{"compound": "ScBi2O4Cl", "space_group": "P4/mmm, no. 123", "method": "DFT-PBEsol", "formation energy [eV per atom]": -2.02}
{"compound": "ScTiZr6", "space_group": "P-6m2, no. 187", "method": "DFT (r2SCAN)", "formation energy [eV per atom]": 0.00}
{"compound": "La2CrIr3P4", "space_group": "P-4m2", "method": "DFT (r2SCAN)", "formation energy [eV per atom]": -1.12}
{"compound": "ScTi2NiO6", "space_group": "R3, no. 146", "method": "DFT (r2SCAN)", "formation energy [eV per atom]": -3.00}